Calculated properties

Crystal & Space group & System & Method & Electronic contribution to the dielectric constant as entered in AMSET \\
\hline
niobium telluride (Nb$_{2}$Te$_{9}$) & P$\bar{1}$, no. 2 & - & perturbation theory (r2SCAN) & 13.4 \\
chernovite (YAsO$_{4}$) & - & - & perturbation theory (r2SCAN) & 3.3 \\
Ca2 P2 Se6 & P2$_{1}$/c, no. 14 & temperature: 300, bands: hse06, carriers: electrons, doping: 19 & perturbation theory (r2SCAN) & 6.1 \\
chalcopyrite BeSnAs$_{2}$ & - & - & perturbation theory (r2SCAN) & 11.4 \\
cesium magnesium tin telluride (Cs$_{2}$MgSnTe$_{4}$) & I$\bar{4}$2m, no. 121 & - & perturbation theory (r2SCAN) & 5.4 \\
MgZn4Se5 & P3m1 & - & perturbation theory (r2SCAN) & 5.9 \\
lithium copper indium selenide (LiCuIn$_{2}$Se$_{4}$) & I$\bar{4}$, no. 82 & - & perturbation theory (r2SCAN) & 7.6 \\
Be1 Cd1 P4 Si2 & I$\bar{4}$, no. 82 & - & perturbation theory (r2SCAN) & 9.4 \\
Ag2 Mg1 Si1 Te4 & I$\bar{4}$, no. 82 & temperature: 600, bands: hse06, carriers: electrons, doping: 19 & perturbation theory (r2SCAN) & 7.9 \\
Ag2CdSiS4 & Pmn21 & - & perturbation theory (r2SCAN) & 5.8 \\
Se1 Si1 & Cmc2$_{1}$, no. 36 & - & perturbation theory (r2SCAN) & 7.3 \\
rubidium silver phosphide (Rb$_{3}$Ag$_{3}$P$_{2}$) & R$\bar{3}$m, no. 166 & - & perturbation theory (r2SCAN) & 6.4 \\